Calculated properties

compound  case  method  remark  log10(k$_{rev}$/s⁻¹) at 250 °C
bare Cu(111)  reaction HfCp2Me2 → Hf(C5H5)2Me* + Me* (HfCp2Me2 = bis(cyclopentadienyl)dimethylhafnium) at a full inhibitor layer of 3-hexyne (bound by hexyne → C6H9* + ½ H2; 2.7 per nm²), 1.48 nm² cell, gas at 10 Pa  transition-state theory on optB88-vdW//r2SCAN+rVV10  not checked against measurements; a product has no bond to the surface, and might desorb; from a constrained structure, not a true saddle; the inhibitors move aside, over an unknown barrier; with estimated vibrations  12.2
a-HfO$_2$ with 6.7 F/nm²  reaction HfCl4 → HfCl3* + Cl*, 1.19 nm² surface unit cell, gas-phase pressure of 10 Pa  transition-state theory on r2SCAN+rVV10  this method missed its lab check on sticking probabilities; a lower path may exist; an unconfirmed saddle; one patch of a glass that a learned potential made; the saddle may be that of another motion; the slab has a lower form; with estimated vibrations  7.5